First-principles data

[ωB97X-D3(BJ)] gaseous VO(NH2)3⁺, doublet, cation of: triamidooxovanadium: Hirshfeld spin population per amido ligand (lowest value) = 0.21, maximum spin population on an individual amido ligand from Hirshfeld analysis = 0.81
[ωB97X-D3(BJ)] gaseous GeCl(NH2)3⁺, doublet, cation of: triaminochlorogermane: Hirshfeld spin population per amido ligand (lowest value) = 0.00, maximum spin population on an individual amido ligand from Hirshfeld analysis = 0.49
[ωB97X-D3(BJ)] gaseous TaO(NH2)3⁻, doublet, anion of: triamidooxotantalum (remark: the ion is at best metastable): Hirshfeld spin population per amido ligand (lowest value) = 0.02, maximum spin population on an individual amido ligand from Hirshfeld analysis = 0.08
[ωB97X-D3(BJ)] gaseous HfCp(NH2)3⁻, doublet, anion of: triamido(cyclopentadienyl)hafnium (remark: the ion is at best metastable): Hirshfeld spin population per amido ligand (lowest value) = 0.03, maximum spin population on an individual amido ligand from Hirshfeld analysis = 0.05
[ωB97X-D3(BJ)] gaseous GeF2(NH2)2⁻, doublet, anion of: diaminodifluorogermane: Hirshfeld spin population per amido ligand (lowest value) = 0.06, maximum spin population on an individual amido ligand from Hirshfeld analysis = 0.09
[ωB97X-D3(BJ)] gaseous AlH(NH2)2⁺, doublet, cation of: diamidohydridoaluminium: Hirshfeld spin population per amido ligand (lowest value) = 0.12, maximum spin population on an individual amido ligand from Hirshfeld analysis = 0.87